We ran HSE06 on O12 Re1 Tm6 [R-3] (remark: 4f levels left out) and found that its theoretical E_gap is 1.63 eV. We ran r2SCAN+rVV10 on Br1 Sb2 Se1 [R-3m] and found that its theoretical E_gap is 0.13 eV.